Computed values

formula  symmetry  method  ΔH_f [eV/atom]
LiVO₂F₂  P2₁, #4  r2SCAN+U  -2.7
Mn₂Co₂GeSi  Pmc2₁, #26  DFT (r2SCAN)  -0.3